Q: What does r²SCAN give for KMnPtF5 in Imma?
A: The total magnetic moment per atom is 0.0 Bohr magnetons per atom.

In experiments on unstrained Fe0.5Ni0.5 (alloy, Fm-3m), the saturation moment per atom is 1.56 μB (single crystal, 300 K, disordered, volume magnetization).
Q: What does PBEsol give for the Fe-Ni compound FeNi in P3m1, trigonal (same cell size and shape as RuNi)?
A: The total magnetic moment per atom is 1.7 Bohr magnetons per atom.

Q: What does r²SCAN give for Cr2N in P-31m (on the lattice of Ta2N)?
A: The total magnetic moment per atom is 1.3 Bohr magnetons per atom.

Task: estimate the PW91 result for Co6Cd2CN in P4/mmm.
Answer: total magnetic moment per atom 0.6 Bohr magnetons per atom

Task: estimate the PBE+U result for Gd2Cd6Si3 in P-62m.
Answer: total magnetic moment per atom 0.0 Bohr magnetons per atom

Q: What does vdW-DF-C09 give for lead ferrotantalate (Pb₂FeTaO₆) in Fm3̄m, cubic (+3% [111] uniaxial strain) (remark: not the ground state)?
A: The total magnetic moment per atom is 0.5 Bohr magnetons per atom.

Task: estimate the PBEsol result for Sr₂ZrRuO₆ (strontium zirconium ruthenium oxide) in Amm2, orthorhombic (at 2 GPa) (remark: doubtful).
Answer: total magnetic moment per atom 0.1 Bohr magnetons per atom

Task: estimate the PBEsol result for the Co-Ag-Cu compound CoAg₂Cu in P2/m, monoclinic.
Answer: total magnetic moment per atom 0.4 Bohr magnetons per atom